Calculated properties

According to DFT (PBEsol), TiAlC2 (P3m1) (on the lattice of WAlC2) has an average Fermi velocity of 1.770 10⁵ m/s and a near-E$_{F}$ spin polarization of -28.81 %.